Task: estimate the LDA result for Cr1 Ra1 S2 in #129.
Answer: elastic constant C13 18.16 GPa, elastic constant C33 119.4 GPa, elastic constant C44 18.00 GPa, largest spin moment on one atom 3.126 μB, magnetocrystalline anisotropy (positive for an easy axis) 0.166 meV/atom and magnetocrystalline anisotropy per volume (positive for an easy axis) 1.148 MJ/m³

Q: What does SOGGA give for Ga2 Mg1 Rh4 Zn1 in #119 (remark: doubtful: it includes the strain energy of another functional's geometry)?
A: The energy relative to the P4/mmm order with 100% unlike pairs is 7.244 meV/atom.

Task: estimate the PBEsol result for Mn3 Se4 in #176 (AFM, alternating (0001) planes).
Answer: calculated band gap 0.00 eV

Task: estimate the HLE17 result for carbon diselenide in #136 (at a pressure of 6 GPa).
Answer: mean electron effective mass 0.74 electron masses

Task: estimate the r2SCAN result for Au4 Bi1 In2 Sb1 in #69 (remark: doubtful: it relaxed to a cell whose proportions differ from the given one's by over 8%).
Answer: density of states within about 0.2 eV of the Fermi level 0.445 states/eV per atom

Q: What does HSE06 give for As2 Ga3 Sb1 in #157?
A: The calculated smallest direct gap is 0.442 eV.

Q: What does PET-OMat-S (machine-learned potential) give for Al3 Hf2 Ru1 in #194?
A: The volume is 16.8 Å³ per atom.

Task: estimate the PET-OMat-S (machine-learned potential) result for Co2Cu4Al5In3 in C2.
Answer: volume 15.6 Å³ per atom